Calculated properties

Task: estimate the harmonic transition-state theory on RPBE//rev-vdW-DF2 result for the reaction Ru(acac)2(CO)2* → Ru(CH3C(O)CHC(CH2)O)(acac)(CO)2* + H* on Ru(0001) precovered with 1.9 acac per nm² (1.59 nm² cell, acac: acetylacetonate) (remark: any barrier to entering the layer is left out; may be too fast, as any rise to the separated fragments isn't counted).
Answer: common logarithm of the reaction probability per surface collision from the gas phase at 300 °C, layer blocking not included -30.0